DFT results

Q: What does r2SCAN give for InGa3Sb4 (space group P-4m2)?
A: The lowest optical phonon at the zone centre (negative if imaginary) is 41.72 cm⁻¹, the mean lattice thermal conductivity at 300 K is 16.12 W/(m K), the lattice thermal conductivity across the c axis at 300 K is 17.57 W/(m K), the lattice thermal conductivity along the c axis at 300 K is 13.24 W/(m K) and the mean lattice thermal conductivity at 300 K with a single isotope of each element is 16.33 W/(m K).

Task: estimate the PBEsol result for tetragonal Al4PBiSb2 (space group P-4m2, #115).
Answer: elastic constant C13 43.16 GPa, elastic constant C33 82.13 GPa, elastic constant C44 36.95 GPa, Poisson's ratio (Hill average) 0.278, longitudinal speed of sound in a polycrystal 4.642 km/s and transverse speed of sound in a polycrystal 2.573 km/s

Q: What does r2SCAN give for hexagonal Pt5In (space group P-62m, #189) (remark: without LO-TO splitting)?
A: The highest zone-center phonon is 175 cm-1.

Task: estimate the r2SCAN result for Tl2SiCl6 (space group Fm-3m).
Answer: volume 25 Å³/atom

Q: What does PBEsol give for cubic ScNbCo4 (space group F-43m, #216) (+2% equibiaxial strain in (110))?
A: The density of states within about 0.2 eV of the Fermi level is 1.324 states/eV per atom, the energy relative to the unstrained cell is 11.92 meV/atom and the mean in-plane stress, positive in tension is 7.302 GPa.

Q: What does PBEsol+U+D3(BJ)+SOC give for MgZn3Se2Te2 (space group P3m1)?
A: The lowest optical phonon at the zone centre (negative if imaginary) is 24.59 cm⁻¹.

Task: estimate the MS2 result for tetragonal CuCo2Al3 (space group P4/mmm, #123).
Answer: density of states within about 0.2 eV of the Fermi level 0.356 states/eV per atom

Task: estimate the MACE-MPA-0 (machine-learned potential) result for hexagonal AgZn5 (space group P-62m, #189).
Answer: shear modulus (Hill average) 21.90 GPa, Young's modulus (Hill average) 59.64 GPa, elastic constant C11 101.2 GPa, elastic constant C12 54.60 GPa, elastic constant C13 62.08 GPa and elastic constant C33 85.98 GPa

Task: estimate the TASK result for orthorhombic ordered Mg0.25Zn0.75S0.75Te0.25 (space group Pmn21, #31).
Answer: computed band gap 3.8 eV

Task: estimate the vdW-DF2 result for tetragonal Ru2SiP (space group P4/mmm, #123).
Answer: volume 14 Å³/atom

Task: estimate the HSE06 result for tetragonal TiV2N (space group P4/nmm, #129).
Answer: computed band gap 0.0 eV

Task: estimate the SevenNet-l3i5 (machine-learned potential) result for tetragonal BaSr3AsBiO (space group I4mm, #107).
Answer: elastic Debye temperature 195.2 K

Q: What does r2SCAN give for triclinic ordered AgHgPSe1.5S2.5 (space group P1, #1)?
A: The electron effective mass is 0.25 m_e.

Task: estimate the LDA result for chalcopyrite-type zinc tin antimonide (+1.2% equibiaxial strain in (001)).
Answer: energy relative to the unstrained cell 1.864 meV/atom and mean in-plane stress, positive in tension 0.852 GPa

Task: estimate the r2SCAN result for La4SnGe3 (space group Cm) (-2% biaxial strain in the (010) plane).
Answer: longest distance from Sn to its first shell of neighbours 2.858 Å and strain normal to the (010) plane 1.496 %

Task: estimate the LDA result for tetragonal TiAuSi2 (space group P4/mmm, #123).
Answer: density of states within about 0.2 eV of the Fermi level 0.576 states/eV per atom and mean Fermi velocity 3.845 10⁵ m/s